DFT results

orthorhombic Sn2GeSi3C2 in Pmm2; WC; density of states within about 0.4 eV of the Fermi energy 0.271 states/eV per atom
orthorhombic In2PdIrBa in Cmme, zinc incorporated on the indium sublattice (Zn_In) (5-fold site), 1 in 12; hybrid DFT (HSE06); density of states within about 0.4 eV of the Fermi energy 0.428 states/eV per atom
AlTi2C MAX phase in P6_3/mmc, germanium incorporated on the carbon sublattice (Ge_C), 1 in 8; r2SCAN+SOC; density of states within about 0.4 eV of the Fermi energy 0.404 states/eV per atom
4H-NbSe2 in P-6m2; r2SCAN+D3(BJ); density of states within about 0.4 eV of the Fermi energy 0.722 states/eV per atom
Sc3NiC4 in Immm; HSE12s; density of states within about 0.4 eV of the Fermi energy 0.174 states/eV per atom
orthorhombic AlCuPt2 in Pmmm; hybrid DFT (HSE06); density of states within about 0.4 eV of the Fermi energy 0.193 states/eV per atom
Ti6GaSi in P-6m2, Al substituting for Si, 1 in 6; hybrid DFT (HSE06); density of states within about 0.4 eV of the Fermi energy 0.482 states/eV per atom
tetragonal Hf3Te2 in I4/mmm; DFT (LDA); density of states within about 0.4 eV of the Fermi energy 0.642 states/eV per atom
monoclinic TaHfCa2N4 in P2/m, neutral hafnium-site vacancy (V_Hf), 32-atom cell; hybrid DFT (HSE06); density of states within about 0.4 eV of the Fermi energy 0.001 states/eV per atom
L12 AuCu3 in Pm-3m, Ca substituting for Cu, 1 in 24; r2SCAN-L; density of states within about 0.4 eV of the Fermi energy 0.304 states/eV per atom
triclinic Al2GaN2As in P1, neutral arsenic-site vacancy (V_As) (site 1 of 2), 24-atom cell; HSE12s+SOC; density of states within about 0.4 eV of the Fermi energy 0.110 states/eV per atom
Pd8Al7Ir in P1, close pair; r2SCAN+SOC (remark: doubtful: the average over energy may be far from the value at the Fermi level itself, and can even change the other way); density of states within about 0.4 eV of the Fermi energy 0.345 states/eV per atom
CaF2-type Al2Pt, tungsten incorporated on the platinum sublattice (W_Pt), 1 in 8; HISS; density of states within about 0.4 eV of the Fermi energy 0.370 states/eV per atom
211 MAX phase AlV2C; vdW-DF2; density of states within about 0.4 eV of the Fermi energy 0.564 states/eV per atom
CsCl-type AlNi, titanium incorporated on the nickel sublattice (Ti_Ni), 1 in 16; LAK; density of states within about 0.4 eV of the Fermi energy 0.467 states/eV per atom; spin polarization near EF -11.79 %; net spin magnetic moment per cell 3.196 μB; largest single-site spin moment (m_max) 1.044 μB
tetragonal NiPt2Fe9 in P4/mmm, neutral nickel-site vacancy (V_Ni), 48-atom cell; DFT (r2SCAN); density of states within about 0.4 eV of the Fermi energy 0.788 states/eV per atom; spin polarization near EF -68.07 %; net spin magnetic moment per cell 108 μB; largest single-site spin moment (m_max) 2.999 μB
monoclinic Mo2Ti3WC6 in C2/m; DFT (r2SCAN); density of states within about 0.4 eV of the Fermi energy 0.314 states/eV per atom
Nb4B2SnGe in P-6m2; DFT (r2SCAN); density of states within about 0.4 eV of the Fermi energy 0.444 states/eV per atom
orthorhombic AlNi5 in Cmmm, copper incorporated on the nickel sublattice (Cu_Ni) (site 2 of 3), 1 in 30; DFT (PBEsol); density of states within about 0.4 eV of the Fermi energy 1.210 states/eV per atom; spin polarization near EF -21.34 %; net spin magnetic moment per cell 6.08 μB; largest single-site spin moment (m_max) 0.262 μB
orthorhombic Ni7Pt4Fe5 in Pmmm, aluminum incorporated on the iron sublattice (Al_Fe) (site 2 of 3), 20% Al; DFT (r2SCAN); density of states within about 0.4 eV of the Fermi energy 0.579 states/eV per atom; spin polarization near EF -58.17 %; net spin magnetic moment per cell 19.26 μB; largest single-site spin moment (m_max) 3.377 μB
monoclinic ReMoS3Te in Pm, phosphorus incorporated on the sulfur sublattice (P_S) (site 1 of 3), 16.7% P; SCAN+rVV10; density of states within about 0.4 eV of the Fermi energy 0.392 states/eV per atom
hexagonal RuYP in P-62m, gold incorporated on the ruthenium sublattice (Au_Ru), 1 in 9; DFT (r2SCAN); density of states within about 0.4 eV of the Fermi energy 0.353 states/eV per atom
Sc3PtNi2 in P4/mmm; mBEEF; density of states within about 0.4 eV of the Fermi energy 0.619 states/eV per atom
tetragonal PdPt14W in P4/mmm; DFT (r2SCAN); density of states within about 0.4 eV of the Fermi energy 1.151 states/eV per atom